Simulation summary

compound  space group  case  theory  remark  isotropic ¹⁷⁷Hf hyperfine coupling a [MHz]  axial ¹⁷⁷Hf hyperfine coupling b (A∥ = a + 2b) [MHz]
monoclinic hafnium(IV) oxide  P21/c  complex of Zr substituting for Hf and S substituting for O, charge -1, spin 1/2, on the O site with 3 Hf at a mean 2.08 Å, about C1 symmetry, nucleus: Hf with 7 O at 2.05 to 2.25 Å, 3.3 Å from the atom with the most spin  DD-PBE0 on HSE06 geometries  hardly checked against measurements for such a metal; the isotropic part lacks core polarization  6.04  -0.35
hafnium zirconate  Pc  complex of F substituting for O and F substituting for O, polar orthorhombic phase, Hf and Zr in alternate (001) planes, charge -1, spin 1/2, on the O site with 1 Hf and 2 Zr at a mean 2.11 Å and the O site with 1 Hf and 2 Zr at a mean 2.11 Å, about C1 symmetry, nucleus: Hf with 7 O at 2.04 to 2.23 Å, 3.5 Å from the atom with the most spin  r2SCAN on HSE06 geometries  hardly checked against measurements for such a metal; this charge is never the stable one; the isotropic part lacks core polarization  -13.4  2.10